Simulation summary

Calculations on Y2ZrScP2 [Immm] (-1.6% biaxial strain in the (001) plane) with r2SCAN+D3(BJ) yield a near-Fermi-level density of states (DOS, window half-width ≈ 0.2 eV) of 0.986 states/eV per atom, an energy relative to the unstrained structure of 6.577 meV per atom and a mean in-plane stress σ_∥ (positive = tensile) of -3.314 GPa. Calculations on ordered ZrCuGa0.5Al0.5 [P-6m2] with PBEsol yield a near-Fermi-level density of states (DOS, window half-width ≈ 0.2 eV) of 0.823 states/eV per atom, a G_VRH of 69.36 GPa, a polycrystalline Young's modulus (Hill) of 176.6 GPa, a stiffness matrix element C11 of 238.9 GPa, a stiffness matrix element C12 of 79.30 GPa and a stiffness matrix element C13 of 97.43 GPa.